DFT results

[DFT (PBEsol)] Pd2CuSn4 [R-3m], +5.4% shear strain between [0001] and [1-100]: average DOS within approximately ±0.2 eV of the Fermi level = 0.369 states/eV per atom, strain energy per atom = 7.230 meV atom⁻¹, shearing stress (τ) = 2.124 GPa
[HSE06 hybrid DFT] SrCuGe3 [I4mm]: average DOS within approximately ±0.2 eV of the Fermi level = 0.192 states/eV per atom
[HSE06 hybrid DFT] Ni₂LaGe₂ [I4/mmm, no. 139]: average DOS within approximately ±0.2 eV of the Fermi level = 0.561 states/eV per atom
[DFT (PBEsol)] LaGe2 [I41/amd], on the lattice of LaSi2: average DOS within approximately ±0.2 eV of the Fermi level = 0.472 states/eV per atom, Drude plasma energy ħω_p averaged over directions = 5.035 eV, ħω_p,ab = 4.954 eV, Drude plasma energy ħω_p along the c axis = 5.194 eV, bulk resistivity × MFP, directional mean = 13.34 10⁻¹⁶ Ω m², bulk resistivity × MFP, basal plane = 13.57 10⁻¹⁶ Ω m²
[DFT-LDA] Zn₅Sc [F4̄3m, no. 216]: average DOS within approximately ±0.2 eV of the Fermi level = 0.415 states/eV per atom
[OFR2] ordered Zr₀.₅Ti₀.₅TaMo₃ [Amm2, no. 38], (001) plane strained biaxially by -0.5%: average DOS within approximately ±0.2 eV of the Fermi level = 0.863 states/eV per atom
[TM] Cu₄PdTa [F4̄3m, no. 216]: average DOS within approximately ±0.2 eV of the Fermi level = 0.579 states/eV per atom
[r2SCAN meta-GGA] MnFePdGa [F-43m]: average DOS within approximately ±0.2 eV of the Fermi level = 1.272 states/eV per atom, average Fermi velocity = 2.325 10⁵ m/s, near-E_F spin polarization = -70.77 %, largest local magnetic moment (spin contribution) = 3.672 Bohr magnetons
[rMS-RPBEl] ordered AgAl₀.₅In₀.₅ [R3m, no. 160]: average DOS within approximately ±0.2 eV of the Fermi level = 0.298 states/eV per atom, average Fermi velocity = 11.97 10⁵ m/s
[OFR2] CrB-type PtHf: average DOS within approximately ±0.2 eV of the Fermi level = 0.455 states/eV per atom, average Fermi velocity = 4.329 10⁵ m/s
[r2SCAN meta-GGA] cubic perovskite NbBaO₃ [Pm3̄m, no. 221], pressurized to 10 GPa: average DOS within approximately ±0.2 eV of the Fermi level = 0.232 states/eV per atom, shear modulus (VRH average) = 110.2 GPa, isotropic Young's modulus in the Voigt–Reuss–Hill (VRH) scheme = 285.0 GPa, single-crystal elastic constant C11 = 423.1 GPa, single-crystal elastic constant C12 = 131.8 GPa, single-crystal elastic constant C44 = 91.40 GPa
[DFT-LDA] Au4CaSb2 [R-3m]: average DOS within approximately ±0.2 eV of the Fermi level = 0.207 states/eV per atom